Crystal, Space group, Case, Functional, Remark, Solution energy (against bulk Be) [eV]
ZrSi2, Cmcm, interstitial Be, RPBE on r²SCAN geometries, not checked against measurements, 0.88